Crystal & Space group & Case & Functional & Result \\
\hline
MnFe3Co & - & (010) film, about 8 Å thick (on the ordered crystal's own axes), with Pt for the outermost Mn & DFT (PBEsol) & average nearest-neighbor distance 2.374 Å; thickness between the outermost atoms 6.249 Å; distance from a substituted site to the nearest host atom in the film 2.504 Å \\
Y$_{4}$La & R-3m & (10-11) slab, 9.2 Å film & r2SCAN meta-GGA & average nearest-neighbor distance 3.474 Å; geometric slab thickness excluding atomic radii 8.364 Å; shortest nearest-neighbor distance 3.401 Å \\